First-principles data

[PET-OMat-S+D3(BJ) (machine-learned potential)] trigonal Mg₂GeO₄ (P3̄m1): elastic stiffness coefficient c44 = 66.96 GPa, largest normal-mode wavenumber at the simulation cell's Brillouin-zone center = 774.4 1/cm, Hill-averaged Poisson ratio = 0.264, longitudinal wave velocity of the polycrystalline aggregate = 7.093 km s⁻¹, speed of sound (shear waves, polycrystal) = 4.016 km s⁻¹, θ_D from the mean sound velocity = 596.5 K [measured: Mg2GeO4 (olivine structure, Pnma): longitudinal speed of sound 7.31 km/s (polycrystal, bulk density 4.038 g/cm3), transverse speed of sound 4.22 km/s (polycrystal, bulk density 3.97 g/cm3)]
[MACE-MPA-0 (machine-learned potential)] BaCa2LaCu (P4/mmm): elastic stiffness coefficient c44 = 10.54 GPa, Hill-averaged Poisson ratio = 0.280, longitudinal wave velocity of the polycrystalline aggregate = 3.138 km s⁻¹, speed of sound (shear waves, polycrystal) = 1.734 km s⁻¹, θ_D from the mean sound velocity = 170.2 K
[PET-OMat-S (machine-learned potential)] AlB2P2As (I-4m2): elastic stiffness coefficient c44 = 97.61 GPa, Hill-averaged Poisson ratio = 0.214, H_V (empirical estimate) = 12.54 GPa, longitudinal wave velocity of the polycrystalline aggregate = 8.246 km s⁻¹, speed of sound (shear waves, polycrystal) = 4.977 km s⁻¹, θ_D from the mean sound velocity = 659.7 K
[EAM (force field)] TiTa2Mo5 (I4/mmm): elastic stiffness coefficient c44 = 103.8 GPa, Hill-averaged Poisson ratio = 0.312, longitudinal wave velocity of the polycrystalline aggregate = 5.573 km s⁻¹, speed of sound (shear waves, polycrystal) = 2.916 km s⁻¹, θ_D from the mean sound velocity = 383.0 K
[EAM (force field)] tetragonal Ti₈Mo₂NiPd (I4/mmm) (remark: doubtful: the cell is unstable against strain in DFT): elastic stiffness coefficient c44 = 84.10 GPa, Hill-averaged Poisson ratio = 0.345, longitudinal wave velocity of the polycrystalline aggregate = 5.720 km s⁻¹, speed of sound (shear waves, polycrystal) = 2.782 km s⁻¹, θ_D from the mean sound velocity = 364.9 K
[PET-MAD-S 1.6 (machine-learned potential)] trigonal CsSrInI₆ (P312): elastic stiffness coefficient c44 = 4.19 GPa, Hill-averaged Poisson ratio = 0.371, longitudinal wave velocity of the polycrystalline aggregate = 1.764 km s⁻¹, speed of sound (shear waves, polycrystal) = 0.799 km s⁻¹, θ_D from the mean sound velocity = 71.35 K
[SevenNet-l3i5 (machine-learned potential)] tetragonal RbMgCsF₄ (I4mm): elastic stiffness coefficient c44 = 12.65 GPa, Hill-averaged Poisson ratio = 0.258, longitudinal wave velocity of the polycrystalline aggregate = 3.582 km s⁻¹, speed of sound (shear waves, polycrystal) = 2.045 km s⁻¹, θ_D from the mean sound velocity = 256.2 K
[PET-OMat-S (machine-learned potential)] TiMoCo6 (P4/mmm): elastic stiffness coefficient c44 = 160.1 GPa, Hill-averaged Poisson ratio = 0.261, longitudinal wave velocity of the polycrystalline aggregate = 6.300 km s⁻¹, speed of sound (shear waves, polycrystal) = 3.581 km s⁻¹, θ_D from the mean sound velocity = 526.0 K